[r2SCAN-D4//PBE0-D3(BJ)] the gas-phase reaction GeMe3(NHiPr) → GeMe3(NH2) + propene (remark: not checked against measurements): HTS − H_reactants at 298 K, single step = 256.3 kJ/mol
[rev-vdW-DF2//PBE0-D3(BJ)] the gas-phase reaction Al(N(CH3)2)2(hfac) → AlH(N(CH3)2)(hfac) + CH3NCH2, hfac: hexafluoroacetylacetonate (remark: the same calculation in ωB97M-V missed its lab check on main-group barriers): transition-state enthalpy relative to reactants at 298 K, one step = 202.8 kJ/mol
[ωB97M-V//PBE0-D3(BJ)] the gas-phase reaction ReO3Me + NH3 → ReO3(NH2) + CH4 (remark: not checked against measurements; the barrier from the reactants' complex may be much higher): one-step enthalpic barrier at 298 K, measured from the isolated reactants = 177.3 kJ/mol, apparent Gibbs free energy barrier of the single step at 298 K and 1 bar, relative to infinitely separated reactants = 219 kJ/mol, apparent Gibbs free energy barrier of the single step at 500 K and 1 bar, relative to infinitely separated reactants = 249 kJ/mol, apparent Gibbs free energy barrier of the single step at 700 K and 1 bar, relative to infinitely separated reactants = 277 kJ/mol
[r2SCAN-D4//ωB97X-D3(BJ)] gas-phase abstraction Ru(chd)(CO)3 + H → Ru(cyclo[CH2CHCHCHCHCH])(CO)3 + H2, chd: 1,3-cyclohexadiene (remark: the same calculation in ωB97M-V missed its lab check on activation energies): ΔH‡(298 K) relative to separated reactants on the doublet surface = -17.1 kJ/mol
[ωB97M-V//ωB97X-D3(BJ)] gas-phase reaction Ru(tmm)(CO)2 + Si(OH)3(Si(OH)3) → Ru(Si(OH)3)2(tmm)(CO)2, second reactant: a molecular model of an oxygen vacancy, which is an Si-Si bond; surface modeled: silica; tmm: trimethylenemethane (remark: not checked against measurements): ΔH‡(298 K) relative to separated reactants on the singlet surface = -29.3 kJ/mol
[ωB97M-V//PBE0-D3(BJ)] gas-phase reaction Hf(NEtMe)4 → HfH(NEtMe)3 + MeN=CHMe (remark: not checked against measurements; the saddle lies below the separated products): HTS − H_reactants at 298 K, single step = 160.2 kJ/mol, Gibbs free energy of activation at 298 K and 1 bar (one step) = 164 kJ/mol, Gibbs free energy of activation at 500 K and 1 bar (one step) = 165 kJ/mol, Gibbs free energy of activation at 700 K and 1 bar (one step) = 166 kJ/mol
[r2SCAN-D4//PBE0-D3(BJ)] gas-phase reaction Si(iPr)Cl3 → SiHCl3 + propene (remark: not checked against measurements): HTS − H_reactants at 298 K, single step = 324.5 kJ/mol
[ωB97M-V//ωB97X-D3(BJ)] gas-phase reaction Si(CH3)3(OCH3) + cyclo[NHSiH2NHSiH2] → Si(CH3)3(cyclo[NSiH2NHSiH2]) + CH3OH, second reactant: a molecular model of a silazane ring of two Si; surface modeled: silicon nitride (remark: not checked against measurements; a structure keeps a stray imaginary mode): ΔH‡(298 K) relative to separated reactants on the singlet surface = 144.3 kJ/mol
[ωB97M(2)//PBE0-D3(BJ)] the gas-phase reaction AlH2(tBu) → AlH + isobutane (remark: not checked against measurements): HTS − H_reactants at 298 K, single step = 240.7 kJ/mol
[PBE0-D3(BJ)//ωB97M-V] gas-phase reaction SbI3 + NH3 → SbI2(NH2) + HI (remark: not checked against measurements; the saddle lies below the separated products; the barrier from the reactants' complex may be much higher): one-step enthalpic barrier at 298 K, measured from the isolated reactants = 66.0 kJ/mol
[CCSD(T)//ωB97X-D3(BJ)] gas-phase reaction HF + Si(OH)3(Si(OH)3) → SiH(OH)3 + SiF(OH)3, second reactant: a molecular model of an oxygen vacancy, which is an Si-Si bond; surface modeled: silica (remark: not checked against measurements): ΔH‡(298 K) relative to separated reactants on the singlet surface = 115.5 kJ/mol
[ωB97M-V//ωB97X-D3(BJ)] ligand redistribution WCl6(g) + SiH(CH3)3(g) → WHCl5(g) + SiCl(CH3)3(g) (remark: not checked against measurements; part of the path wasn't followed, so the barrier may be higher): ΔH‡(298 K) relative to separated reactants on the singlet surface = 42.4 kJ/mol